formula	method	nitrogen-carbon distance in the activated complex (bond being broken) [Å]	ν$_{imag}$ of the transition state (magnitude, slab frozen) [1/cm]	q$_{Bader}$(ads) at the TS [e]	zero-point energy contribution to the forward activation barrier [eV]
CH$_{3}$C(CH$_{3}$)NCHCH* → CH$_{3}$CCH$_{3}$* + CHCHN* on Si-terminated NiSi$_{2}$(111)	rev-vdW-DF2	2.46	122	-2.15	-0.10
dissociation of adsorbed CH$_{2}$NCH into adsorbed CH$_{2}$ and HCN on Ni/Si-terminated NiSi(010) (lattice parameters b < a < c)	rev-vdW-DF2	2.35	226	-2.06	-0.11
elementary step CHNC* + * → CH* + CN* on Ru(0001)	rev-vdW-DF2	1.80	537	-0.99	-0.08
elementary step CH$_{3}$NC(CH$_{3}$)(O)NCH$_{3}$* + * → CH$_{3}$NC(CH$_{3}$)O* + CH$_{3}$N* on Rh(111)	rev-vdW-DF2	2.08	308	-0.81	-0.08